According to r²SCAN+rVV10, Br1 I2 Zr1 in #40 has a net magnetic moment of 0.00 μB/atom. At the r2SCAN meta-GGA level, Ge1 V12 Zn3 in #47 shows a net magnetic moment of 0.00 μB/atom. According to r2SCAN meta-GGA, Rh3 Sn2 Ti2 in #160 has a net magnetic moment of 0.14 μB/atom. According to r2SCAN meta-GGA, Mn2 Rh1 in #63 has a net magnetic moment of 0.00 μB/atom.